Simulation summary

Task: estimate the HSE06-D3(BJ)//r2SCAN+rVV10 result for the reaction O-SiH3* + H2O2 → O-SiH2(OOH)* + H2 (co-reactant's ligand exchange; following O-H* + SiH3(NiPr2) → O-SiH3* + HNiPr2; the grafted Si is bonded to one O of the surface) on α-cristobalite SiO2(101) surface with a single-silanol density of 4.9 nm⁻² (1.63 nm² cell) (remark: not checked against measurements).
Answer: adsorption energy of the reactant before it reacts (negative values mean binding) -0.70 eV, reaction energy from separated reactants to separated products -0.90 eV, energy change from the separated reactants to the separated products, at the energetically preferred site found -1.14 eV, E_rxn with the gaseous product still adsorbed, relative to the separated reactants -1.01 eV and desorption energy of the volatile product 0.10 eV

Q: What does HSE06-D3(BJ)//r2SCAN+rVV10 give for the reaction AsH3(g) → AsH2* + H* (dissociative adsorption; AsH2 goes to the Si atom and H to the Ge atom) at neighbouring atoms of two dimers in one row (bare Si and bare Ge) on bare silicon (001) wafer surface, 2×1 reconstructed (2.36 nm² cell) (remark: not checked against measurements)?
A: The adsorption energy of the reactant before it reacts (negative values mean binding) is -1.17 eV.

Task: estimate the rev-vdW-DF2//r2SCAN+rVV10 result for the reaction Si-H* + Si2Cl6 → Si-Si(SiCl3)Cl2* + HCl (ligand exchange on a hydrogen-ended surface; SiCl3 = trichlorosilyl) on H-terminated Si(111) (one H per surface Si atom) (1.15 nm² cell) (remark: not checked against measurements).
Answer: ΔE_ads of the pre-reaction complex (negative when bound) -0.37 eV, reaction energy from separated reactants to separated products 0.39 eV, net energy change for adsorption plus surface reaction, starting from separated reactants and excluding product desorption 0.17 eV and energy of desorption of the volatile reaction product 0.22 eV

Q: What does RPBE//r2SCAN+rVV10 give for the etch step (*N)2(*NH)SiF + CHF3(g) → (*N)2SiF2···*NH(CHF2) (CHF3 adding across the Si-N back bond (to *NH)) on β-Si3N4(0001) with 6.0 F and 6.0 NH per nm² (1.50 nm² cell) (remark: not checked against measurements)?
A: The ΔE_ads prior to reaction (< 0 when bound) is 0.25 eV, the reaction energy from separated reactants to product is 4.28 eV and the product energy relative to the separated reactants at the best site found is 2.99 eV.